Task: estimate the r2SCAN+rVV10 result for wurtz-stannite Cu₂HgSiSe₄(010)/trigonal SrMg₂As₂(0001), lattice match 2.
Answer: work of separation 0.657 J/m², shortest distance across 2.23 Å and interface dipole 0.548 eV

Task: estimate the r2SCAN+rVV10 result for β-Mo₂N(001)/defect chalcopyrite ZnIn₂Te₄(100) (remark: this method failed a lab check: work of separation).
Answer: work of separation 1.59 J/m²

Task: estimate the r2SCAN+rVV10 result for Pnma SrHfO3(001) on P42/mnm SnO2(100).
Answer: work of separation 2.33 J/m², shortest distance across 1.99 Å and interface dipole -1.46 eV

Task: estimate the HSE06 + spin-orbit coupling result for the Si₀.₇₈₁₂₅Ge₀.₁₈₇₅Sn₀.₀₃₁₂₅/Sn₀.₀₉₃₇₅Si₀.₉₀₆₂₅ heterojunction (substrate: Si(001)).
Answer: electron barrier from the first layer into the second -0.0754 eV, hole barrier from the first layer into the second -0.0748 eV, calculated first layer's gap 0.843 eV and calculated second layer's gap 0.693 eV

Q: What does HSE06 + spin-orbit coupling give for In0.625Al0.375As0.625Sb0.375/In0.125Al0.8125Ga0.0625Sb on GaSb(001)?
A: The electron barrier from the first layer into the second is 0.753 eV, the hole barrier from the first layer into the second is -0.210 eV, the calculated first layer's gap is 0.775 eV and the calculated second layer's gap is 1.32 eV.

Q: What does r2SCAN+rVV10 with HSE06 band edges give for fluorite-type PrH₂(111) deposited on tetragonal PbTiO₃(100) (remark: this method failed a lab check: a barrier's change between two metals on one substrate; 4f levels left out)?
A: The electron barrier is 0.0961 eV and the hole barrier is 2.76 eV.

Q: What does r2SCAN+rVV10 give for double perovskite Ca₃WO₆(001)/orthorhombic CaH₂(001), lattice match 2?
A: The work of separation is 1.13 J/m², the shortest distance across is 1.91 Å and the interface dipole is 0.512 eV.

Task: estimate the r2SCAN+rVV10 result for P-6m2 NbN(10-10) on Fm-3m PbTe(100).
Answer: shortest distance across 2.79 Å and interface dipole 0.773 eV

Task: estimate the r2SCAN+rVV10 result for Pnnm NiSb2(010) on I41/a BaWO4(001), fit 4 (remark: this method failed a lab check: work of separation).
Answer: work of separation 0.288 J/m²

Task: estimate the HSE06 with r2SCAN's spin-orbit shift result for the 2D heterostructure InOCl/antimonene.
Answer: calculated lower sheet's gap 1.47 eV and calculated upper sheet's gap 4.25 eV

Q: What does r2SCAN+rVV10 with HSE06 band edges give for the cubic CaS(100)/cubic BN(100) interface?
A: The valence offset (film less substrate) is -0.591 eV and the conduction offset (film less substrate) is -2.99 eV.

Task: estimate the r2SCAN+rVV10 result for bcc Mo(110)/cubic AlSb(110) (remark: this method failed a lab check: work of separation).
Answer: work of separation 2.47 J/m²

Task: estimate the r2SCAN+rVV10 with HSE06 band edges result for the orthorhombic GeF₂(100)/ferroelectric orthorhombic ZrO₂(100) interface.
Answer: valence offset (film less substrate) 1.66 eV and conduction offset (film less substrate) 1.30 eV

Q: What does r2SCAN+rVV10 with HSE06 band edges give for the tetragonal ZnP₂(001)/cubic Si(100) interface?
A: The valence offset (film less substrate) is -0.587 eV and the conduction offset (film less substrate) is 0.422 eV.

Q: What does r2SCAN+rVV10 give for Fm-3m TiN(100) on R-3m RbTmO2(10-14), fit 2 (remark: this method failed a lab check: work of separation)?
A: The work of separation is 0.856 J/m².

Q: What does r2SCAN+rVV10 give for a film of Sb(0001) on SnO₂(100) (remark: this method failed a lab check: a work of adhesion's change between two substrates)?
A: The work of separation is 0.420 J/m² and the work of adhesion (at most twice the metal's surface energy) is 0.419 J/m².

Q: What does r2SCAN+rVV10 with HSE06 band edges give for the tetragonal Sr₂ZnN₂(001)/cubic GaAs(100) interface, lattice match 2?
A: The valence offset (film less substrate) is -0.440 eV and the conduction offset (film less substrate) is -0.125 eV.

Task: estimate the r2SCAN+rVV10 with HSE06 band edges result for the SiC(110) (F4̄3m)/cubic NaF(100) interface.
Answer: valence offset (film less substrate) 3.81 eV and conduction offset (film less substrate) -2.80 eV

Q: What does r2SCAN+rVV10 with HSE06 band edges give for the hexagonal K₃P(0001)/cubic BaSnO₃(100) interface?
A: The valence offset (film less substrate) is 1.56 eV and the conduction offset (film less substrate) is -0.151 eV.

Q: What does r2SCAN+rVV10 give for orthorhombic ScAlO₃(001)/monoclinic Ca₃V₂O₈(100)?
A: The work of separation is 1.87 J/m², the shortest distance across is 2.08 Å and the interface dipole is 0.648 eV.

Task: estimate the r2SCAN+rVV10 result for bcc K(110)/pyrochlore Gd₂Sn₂O₇(110).
Answer: shortest distance across 2.47 Å and interface dipole -1.24 eV

Q: What does r2SCAN+rVV10 give for cubic TiW(100) [bcc (100)]/tetragonal BAsO₄(100)?
A: The shortest distance across is 1.92 Å and the interface dipole is -2.56 eV.

Task: estimate the r2SCAN+rVV10 result for an Ag(111) contact to 1L α-In₂Se₃ (octahedral In down).
Answer: unrelaxed work of separation 0.911 J/m², spacing 2.47 Å, work function of the contact 4.35 eV and change of vacuum level on adding the sheet -0.476 eV

Task: estimate the r2SCAN+rVV10 result for HfNCl on SnSe2.
Answer: binding energy 12.3 meV/Å², spacing 3.50 Å and interface dipole -0.0571 eV